{"formula": "Hf0.5Zr0.5O2 + 3.12 at.% Ba (cation basis), orthorhombic Pbca, antipolar, with 1.56% of O sites empty to balance the dopant charge", "case": "epitaxially strained to the (111) plane of the polar phase at +1% biaxial strain, in its own lowest-energy orientation, single Zr16Hf15BaO63 SQS", "xc": "DFT (PBEsol)", "remark": "not checked against measurements", "calculated band gap (counting any defect levels) [eV]": 3.82}
{"formula": "α-quartz O2Si", "sg": "P3221", "case": "Sn–Hf defect pair (SnSi–HfSi), charge +1, spin 1/2, about C1 symmetry, nucleus: Si with 4 O at 1.59 to 1.63 Å, 3.71 Å from the atom with the most spin, mean of 2 alike", "xc": "DD-PBE0 on HSE06 geometries", "net spin on the atom (in its Voronoi cell) [electrons]": 0.000}
{"formula": "amorphous In-Ga oxide (In:Ga = 2:1)", "case": "O atom (bonded to 3 In and 1 Ga; 2.85 Å from the defect) at an O vacancy holding one H (charge +1; as H on metal; the missing O was bonded to 2 In and 2 Ga; nearest metals Ga at 1.8 Å, In at 2.2 Å, Ga at 2.3 Å, In at 2.4 Å and Ga at 3.4 Å)", "xc": "LAK on r2SCAN geometries", "remark": "such values missed their lab check; a learned potential made the glass; the structure isn't a minimum in HSE06", "quadrupole coupling C_Q of ¹⁷O [MHz]": -2.36}
{"formula": "Si(100)-p(2×2) (clean, buckled dimers)", "case": "F atom (bonded to Ta, and to Si of the surface) of intact adsorbed TaF5, coverage = 0.85/nm2", "xc": "PBEsol ΔSCF on r2SCAN+rVV10 geometries", "remark": "not checked against measurements; partly dissociated, with a bond stretched by over 18%", "core-level F 1s binding-energy shift (relative to F bonded to Ta in gaseous TaF5, a mean over 5 such atoms) [eV]": -1.91}
{"formula": "deprotonation of [Co(C2H5O7P2)(H2O)3] to [Co(C2H4O7P2)(H2O)3]⁻ and H⁺ in aqueous solution", "case": "ligand, in any protonation state: 1-hydroxyethane-1,1-diphosphonate", "xc": "PBE0-D3(BJ)/SMD//B3LYP-D4 with 12 explicit outer waters", "remark": "the same calculation in ωB97M-V/SMD missed its lab check; the method's mean absolute error on like measurements is 2.2 log units; a ligand is largely a radical, so the oxidation state is only formal", "pKa at 25 °C": -0.5}
{"formula": "HfZrO4", "sg": "Pc", "case": "N on O's site next to Ta on Hf's site, polar orthorhombic phase, Hf and Zr in alternate (001) planes, charge +1, spin 1/2, on the O site with 2 Hf and 1 Zr at a mean 2.11 Å, about C1 symmetry, nucleus: Zr with 6 O at 2.03 to 2.26 Å and 1 N at 2.28 Å, 2.28 Å from the atom with the most spin", "xc": "PBEsol on HSE06 geometries", "remark": "not checked against measurements; this charge is never the stable one", "quadrupole coupling eQVzz/h of ⁹¹Zr [MHz]": -23.2}
{"formula": "SiCl2(a) → SiCl(a) + Cl(a) on Si-terminated CoSi2(111) predosed to a coverage of 10.8 O atoms/nm²", "case": "supercell area of 1.12 nm²", "xc": "r2SCAN+rVV10//rev-vdW-DF2", "remark": "the same calculation in rev-vdW-DF2 missed its lab check on clean surfaces' barriers; the layer has a lower arrangement that the search missed; the surface itself rearranges; the layer rearranges into a lower form than its reference; may include a further rebuilding of the surface; only an estimate, as no saddle converged", "energy of the transition state relative to the gas-phase reactant [eV]": -2.15, "energy of the transition state less that on the clean surface, both relative to the gas [eV]": -0.20}
{"formula": "Ni(CH2CHCH2)2* → Ni(CH2CHCH2)(CH2CCH2)* + H* over Si-terminated NiSi2(111) in the presence of 5.2 CH2CHCH2 per nm²", "case": "supercell area of 1.15 nm²", "xc": "harmonic transition-state theory on rev-vdW-DF2", "remark": "this method missed its lab check on clean surfaces' barriers; the layer has a lower arrangement that the search missed; the surface itself rearranges; the search may have missed a lower arrangement of the layer; may be too fast, as any rise to the separated fragments isn't counted", "log10 of the reaction probability per collision from the gas (300 °C, if the layer doesn't block it)": -21.7}